- CSi3Sn2(010) surface [Cm], 5.8 Å film: optB88-vdW (remark: doubtful: it includes the strain energy of another functional's geometry) E_surf 1.12 J/m^2
- Heusler AlFe2Mn(110) surface [Fm-3m], 4.0 Å film: PET-OMat-S (machine-learned potential) (remark: not the ground state) E_surf 2.27 J/m^2
- ordered Ca2NBr0.5I0.5(11-20) surface [R-3m], 9.3 Å film: DFT (PBEsol) E_surf 0.77 J/m^2
- CoFeNi2Pt4(100) surface [I4/mmm], 9.5 Å film: r2SCAN meta-GGA (remark: doubtful: it includes the strain energy of another functional's geometry) E_surf 2.27 J/m^2
- La4OZn2(001) surface [I4/mmm], 21.8 Å film: GAM (remark: doubtful: it includes the strain energy of another functional's geometry) E_surf 0.51 J/m^2
- Y4Ga2N [I4/mmm], (001) surface, 14.8 Å film: DFT (PBEsol) E_surf 0.77 J/m^2
- CoGaMn(110) surface [I4mm], 4.2 Å film: PET-OMat-S (machine-learned potential) E_surf 1.39 J/m^2
- As4CaIn2Sr2(110) surface [C2/m], 8.1 Å film: HISS (remark: doubtful: it includes the strain energy of another functional's geometry) E_surf 0.66 J/m^2
- Pd4RuTi3(110) surface [P4/mmm], 9.0 Å film: DFT (PBEsol) E_surf 1.94 J/m^2
- ThAsS [P4/nmm], (100) surface, 4.0 Å film: MACE-MPA-0 (machine-learned potential) E_surf 0.68 J/m^2
- CrTiZrN3 [I4mm], (110) surface, 4.3 Å film: HSE06 hybrid DFT (remark: doubtful: it includes the strain energy of another functional's geometry) E_surf 1.15 J/m^2
- NbNiSi(100) surface [P4/nmm], 3.5 Å film: r²SCAN+rVV10 E_surf 2.94 J/m^2
- Pd4Te(001) surface [P-42_1c], 14.4 Å film: PET-OMat-S (machine-learned potential) E_surf 0.92 J/m^2
- ordered TaNiGe0.5Si0.5(110) surface [Pmc2_1], 9.8 Å film: BEEF-vdW (remark: doubtful: it includes the strain energy of another functional's geometry) E_surf 2.53 J/m^2
- YRh2Zn4 [P42/mnm], (100) surface, 14.7 Å film: r2SCAN meta-GGA E_surf 1.64 J/m^2
- CoIr2(110) surface [I4/mmm], 9.4 Å film: HSE06 hybrid DFT (remark: doubtful: it includes the strain energy of another functional's geometry) E_surf 2.83 J/m^2